Task: estimate the r2SCAN ΔSCF on r2SCAN+rVV10 geometries result for an O atom (bonded to H and C, and to Al of the surface) of intact adsorbed iPrOH on pristine AlN (10-10) facet (at a coverage of 1.08/nm²) (remark: not checked against measurements; at best metastable, as a reacted form is lower).
Answer: core-level O 1s binding-energy shift (relative to O bonded to H and C in gaseous iPrOH) 0.98 eV, initial-state part of the O 1s shift (relative to O bonded to H and C in gaseous iPrOH) 2.73 eV and final-state (screening) part of the O 1s shift (relative to O bonded to H and C in gaseous iPrOH) -1.75 eV

Q: What does r2SCAN+rVV10 give for the band of the twist of SiH2 bonded to two Si (mixed with the motion of the slab's own bonds; one mode per cell) at the reacting site before the step SiH2* → Si* + H2(g) (bridging the two atoms of one dimer (Si and Si)) on (2×1)-reconstructed Si(001) with all other surface sites left bare (lateral cell size 2.4 nm²)?
A: The participation of the named motion in the band is 80 %.

Q: What does r2SCAN+rVV10 give for the reaction In-O + H2O → In-OH + H-O of one molecule with one In-O bond in glassy InGaZnO$_{4}$ (at one 2.09 Å bond picked as typical, with the attacked In bonded to 5 O, and the leaving O to 1 Ga, 1 Zn and 1 In at angles of 102° and 137° to the bond) (remark: a learned potential made the glass; other bonds change too)?
A: The change in zero-point energy on forming the prereaction complex from the gas-phase molecule and the empty glass is 0.12 eV.

Task: estimate the a collision-limit estimate on r2SCAN-D4//PBE0-D3(BJ) result for the gas-phase reaction CuCl(PH3) → CuCl + PH3 (remark: not checked against measurements).
Answer: log10(k∞,max/s⁻¹) at 200 °C -4.7, log10(k∞,max/s⁻¹) at 300 °C -0.9 and log10(k∞,max/s⁻¹) at 400 °C 1.8

Q: What does PBEsol ΔSCF on r2SCAN+rVV10 geometries give for a surface Co atom (bonded to 7 Si, and to Hf of the adsorbate; 0.6 Å below the adsorbate-free surface's top heavy atom; one of 3 alike) beside intact adsorbed Hf(NMe2)4 on Si-terminated bare CoSi$_{2}$(111) surface (outermost trilayer Si-Co-Si) (at a coverage of 0.91/nm²) (remark: its lab check passed, but had no case like this)?
A: The ΔE$_{B}$(Co 2p3/2) relative to the substrate line is -0.16 eV.

Q: What does HSE06 hybrid DFT give for a Co interstitial defect in rhombohedral MoS$_{2}$ (remark: a lower state may be missing; less sure for a partly filled d or f shell; a charge may not be stable; this method missed its lab check)?
A: The transition level ε(2+/1+) measured from the VBM is 0.08 eV and the transition level ε(2+/1+) measured down from the CBM is 1.26 eV.

Q: What does RPBE//r2SCAN+rVV10 give for the etch step *NiCl + *Cl → NiCl2(g) (the Ni is an adatom, and takes Cl from the terrace) on NiAl(110) with a terrace Cl coverage of 4.3 nm⁻² (lateral cell area of 0.92 nm²) (remark: not checked against measurements; the product is barely a minimum)?
A: The activation energy of the reverse reaction, measured from the adsorbed products is -0.02 eV.

Task: estimate the rev-vdW-DF2 result for Ru(dmbd)(CO)3 adsorbed on Ru(10-11) (dmbd: 2,3-dimethylbutadiene) (remark: this method missed its lab check; some starts fell apart, so it may be short-lived).
Answer: adsorbate binding energy (negative = attractive) -4.44 eV and formation energy (reference phases: Ru(s), CH$_{4}$(g), H$_{2}$O(g), H$_{2}$(g)) 6.77 eV

Q: What does HSE06 hybrid DFT give for Cl substituting for C in 4H-SiC [#186] (at the h site of C, total magnetic moment 0 μ_B for q = +1 and 1 μ_B for q = 0) (remark: the spin is unsure; a lower electronic state was found; the carrier changes its orbital on the way; from an extrapolated curve; such barriers missed their lab check, and real ones can be far lower)?
A: The classical barrier for electron capture at charge state +1 (configuration-coordinate diagram) is 0.00 eV.

Task: estimate the PBEsol on rescaled r2SCAN geometries result for an excess chlorine atom in a-TaN (in one cell, at the highest saddle of the easiest endless path, with nearby atoms Ta 2.29, Ta 2.32, N 2.46, N 2.50, N 2.58, Ta 2.63 Å away, without zero-point energy) (remark: not checked against measurements; an unconverged hop may be higher; for H in metallic glasses such barriers are mostly above the measured ones; a learned potential made the glass).
Answer: activation energy of permeability (per atom, from Cl$_{2}$ gas) 4.19 eV and activation energy for diffusion 5.36 eV

Task: estimate the RPBE on r2SCAN geometries result for W solute in TaN [#187] (rich limits from the elemental reference phases or the onset of spontaneous vacancy formation, neglecting secondary compound phases) (remark: the same calculation in r2SCAN missed its lab check).
Answer: equilibrium E$_{a}$ for Ta-vacancy-assisted diffusion from the ground-state site, Ta-rich 6.44 eV and equilibrium activation energy for diffusion by the Ta vacancy mechanism, relative to its most stable site (N-rich limit) 4.55 eV

Task: estimate the r2SCAN+rVV10//rev-vdW-DF2 result for the transfer of one hydrogen atom from Si$_{2}$H$_{6}$* to the surface, leaving SiH$_{3}$SiH$_{2}$*, on Ni/Si-terminated NiSi(111) with Si preadsorbed at an areal density of 2.6 nm⁻² (simulation cell of 1.16 nm² in the surface plane) (remark: the same calculation in rev-vdW-DF2 missed its lab check on clean surfaces' barriers; it binds differently on the clean surface; the clean surface's value is doubtful).
Answer: transition-state destabilization relative to the clean surface, both energies referenced to the gas (positive = less stable) 0.54 eV

Q: What does r2SCAN meta-GGA give for C on Si's site next to interstitial Cu in alpha-quartz SiO2 [P3221] (charge +1, C2 symmetry, local vibrational mode: the 2nd highest of 4, in a phonon gap) (remark: the structure may be metastable in r2SCAN)?
A: The fractional contribution of the defect's carbon atom to the kinetic energy of the mode is 0.49, the fraction of the mode's kinetic energy on one O atom 1.43 Å from the defect C atom is 0.14, the fraction of the mode's kinetic energy on one O atom 1.44 Å from the defect C atom is 0.12 and the polar angle θ of the displacement relative to c (defect C) is 88 degrees.

Q: What does rev-vdW-DF2 give for the band of the scissor of SiH2 bonded to Si (mixed with the scissor of SiH2 bonded to two Si; one mode per cell) at the reacting site after the step Si2H6(g) → Si2H5* + H* (at the two atoms of one dimer (bare Si and bare Si)) on clean Si0.75Ge0.25(001)-2×1 (lateral cell size 2.4 nm²) (remark: the product may have lower forms)?
A: The harmonic frequency is 866 cm-1.

Q: What does r2SCAN+rVV10 give for the band of the antisymmetric Mo-F stretch of F bonded to Mo (the lower in wavenumber of 2 such; 2 modes per cell) at the reacting site after the step O-MoF5* + H2O → O-MoF4(OH)* + HF (earlier: MoF6 binds at O-H and loses F as HF) on hydroxyl-covered (0001) face of alpha-Al$_{2}$O$_{3}$ with 15.3 bridged OH groups/nm² (lateral cell size 1.4 nm²) (remark: the product may have lower forms; less sure, as it couples to atoms that were held)?
A: The participation of the named motion in the band is 75 %.

Q: What does PBEsol ΔSCF on r2SCAN+rVV10 geometries give for a surface Mo atom (bonded to 10 Mo, and to 2 C of the adsorbate; 0.1 Å above the adsorbate-free surface's top heavy atom; one of 2 alike) beside intact adsorbed Pt(MeCp)Me3 on clean Mo(110) surface (at a coverage of 0.89/nm²) (remark: its lab check passed, but had no case like this; partly dissociated, with a bond stretched by over 18%)?
A: The molybdenum 3d5/2 electron binding energy below the Fermi level after calibration against a single experimental peak is 227.76 eV and the ΔE$_{B}$(Mo 3d5/2) relative to the substrate line is -0.14 eV.

Task: estimate the HSE06 on r2SCAN geometries result for an O atom (bonded to 2 In and 2 Zn at 1.96 to 2.23 Å) in amorphous In-Zn mixed oxide with a molar In-to-Zn ratio of 1:1 (defect-free, melt-quenched sample 3) (remark: such values missed their lab check; a learned potential made the glass).
Answer: oxygen-17 quadrupolar coupling C_Q 1.93 MHz

Q: What does r2SCAN-D4//ωB97X-D3(BJ) give for the gas-phase dissociative electron attachment e⁻ + GaEtCl2 → GaCl2⁻ + C2H5 (remark: not checked against measurements)?
A: The 0 K thermochemical threshold energy is -0.18 eV.

Task: estimate the PBE0-D3(BJ)//ωB97X-D3(BJ) result for the gas-phase dissociative electron attachment e⁻ + BCl2(NEtMe) → BCl2 + NEtMe⁻ (remark: not checked against measurements).
Answer: 0 K thermochemical threshold energy 4.67 eV

Q: What does optB88-vdW//rev-vdW-DF2 give for Al/Co-terminated CoAl(110) with adsorbed CH$_{3}$C(CH$_{2}$)NCCHN (remark: the same calculation in rev-vdW-DF2 missed its lab check)?
A: The formation energy E$_{f}$ with respect to gaseous CH$_{4}$, NH$_{3}$ and H$_{2}$ is 5.12 eV.

Task: estimate the r2SCAN meta-GGA result for brittle cleavage parallel to the (110) crystallographic plane of BaF$_{2}$ [#225] (C1 (fluorite) structure, split between adjacent atomic planes spaced 2.19 Å, Ba and F in the top layer of each half).
Answer: number of broken bonds per unit area 29.5 per nm² and constrained (uniaxial-strain) modulus M normal to the plane 96 GPa

Q: What does DFT-LDA give for polar orthorhombic (Pca21) Hf$_{0.5}$Zr$_{0.5}$O$_{2}$ with La on 6.25% of the cation sites and compensating vacancies on 1.56% of the O sites ((111) film, -2% biaxial strain, Hf$_{15}$Zr$_{15}$La$_{2}$O$_{63}$ SQS cell, single domain, axis 1 = long axis, axis 3 ∥ P (fluorite reference)) (remark: not checked against measurements)?
A: The e33 is -2.21 C/m², the e31 is -0.81 C/m², the e32 is -1.76 C/m², the e15 is -0.18 C/m² and the e24 is 0.78 C/m².

Q: What does ωB97M-V//ωB97X-D3(BJ) give for the gas-phase dissociation GeH(OMe)⁺ → Ge(OMe) + H⁺ (remark: not checked against measurements)?
A: The reaction energy for dissociation at 0 K is 7.58 eV.

Task: estimate the harmonic transition-state theory on r2SCAN+rVV10//rev-vdW-DF2 result for the CNC(CH3)NCO* fragmentation step giving CH3C(N)NC* + CO* on an Ir(111) slab (remark: the same calculation in rev-vdW-DF2 missed its lab check on barriers).
Answer: log₁₀ of the forward rate constant k$_{f}$ (s⁻¹) at 200 °C 7.0, log₁₀ of the forward rate constant k$_{f}$ (s⁻¹) at 300 °C 8.3, log₁₀ of the forward rate constant k$_{f}$ (s⁻¹) at 400 °C 9.1 and log₁₀(k_−1/s⁻¹), reverse step, per site with θ = 1 for each reacting adsorbate, T = 300 °C 3.4

Q: What does PBEsol on r2SCAN+rVV10 geometries give for Zn-doped rutile TiO$_{2}$ with 2 Zn replacing Ti and 2 O vacancies per 8 formula units (lowest-energy config. found, stress = 0, SG P1, ideal rutile axes, a ≤ b) (remark: not checked against measurements; the rutile cell is probably only metastable)?
A: The mean Born effective charge Z*$_{aa}$ of O is -2.63 e, the mean O BEC along b is -2.62 e and the mean cc component of the Born effective charge tensor of O is -2.87 e.

Task: estimate the HSE06 hybrid DFT result for Mg/W co-substituted wurtzite GaN with cation-site fractions of 25% Mg and 8.33% W (cell and ions relaxed to zero stress, single Ga$_{32}$Mg$_{12}$W$_{4}$N$_{48}$ SQS cell) (remark: not checked against measurements).
Answer: kt² 2.7 %

Task: estimate the r2SCAN with spin–orbit coupling result for Ca3AuN [Pm-3m, cubic] (DFT-r2SCAN optimised crystal structure).
Answer: resistivity–mean free path product, constant-λ approximation 28.1 ×10⁻¹⁶ Ω m²

Task: estimate the optB88-vdW//r2SCAN+rVV10 result for the reaction WF6 → WF6* (between the inhibitors) at a full inhibitor layer of butanethiol (bound by BuSH → C4H9S* + ½ H2; 5.6 per nm²), less one molecule per cell, on TiN(100) (clean surface) (lateral cell area: 1.78 nm²) (remark: not checked against measurements; the inhibitors move aside, over an unknown barrier; the reference layer relaxed to a lower form).
Answer: energy change of reaction from isolated reactants to adsorbed products -1.55 eV

Q: What does LAK on r2SCAN geometries give for an O atom (bonded to 3 In and 1 Ga; to 2 In and 1 Ga without the defect; 3.84 Å from the defect) at an O vacancy (charge 0; the missing O was bonded to 1 In and 2 Ga; nearest metals Ga at 1.7 Å, Ga at 1.7 Å, In at 2.5 Å, In at 2.9 Å and Ga at 3.2 Å) in amorphous In-Ga mixed oxide with a molar In-to-Ga ratio of 1:1 (remark: such values missed their lab check; a learned potential made the glass)?
A: The oxygen-17 quadrupolar coupling C_Q is -2.17 MHz.

Task: estimate the DD-r2SCAN result for substitutional Hg in diamond (C) (total spin moment of 1 μB in the -1 charge state and 0 μB in the -2 charge state) (remark: such values missed their lab check).
Answer: Franck–Condon relaxation energy in charge state -1 after a vertical transition from charge state -2 0.12 eV, S$_{HR}$ in charge state -1, from the geometry of charge state -2 3.3, effective mode energy in charge state -1, one-dimensional -1/-2 configuration coordinate 37 meV, Franck–Condon relaxation energy in charge state -2 after a vertical transition from charge state -1 0.12 eV, S$_{HR}$ in charge state -2, from the geometry of charge state -1 3.2 and effective mode energy in charge state -2, one-dimensional -1/-2 configuration coordinate 37 meV

Task: estimate the transition-state theory on HSE06-D3(BJ)//r2SCAN+rVV10 result for the reaction O-H* + HfCl4 → O-HfCl3* + HCl at a full inhibitor layer of butylphosphonic acid (bound by BuPO3H2 + OH* → PC4H10O3* + H2O; 3.4 per nm²), less one molecule per cell, on amorphous TiO$_{2}$ surface with an OH density of 4.1 nm⁻² (lateral cell area 1.46 nm², under 10 Pa of gas) (remark: not checked against measurements; from a constrained structure, not a true saddle; one patch of a glass that a learned potential made; the products lie above the transition state; the reference layer relaxed to a lower form; with estimated vibrations).
Answer: log10 of the net rate per site in s⁻¹ at 150 °C, for this reaction in the absence of competing ones -14.2, log10 of the net rate per site in s⁻¹ at 250 °C, for this reaction in the absence of competing ones -8.6 and log10 of the net rate per site in s⁻¹ at 350 °C, for this reaction in the absence of competing ones -6.3

Task: estimate the r2SCAN meta-GGA result for W substituting for Cu in CuAl$_{2}$ [#140] (remark: not checked against measurements).
Answer: W impurity formation energy, referenced to bulk W and bulk Cu 1.90 eV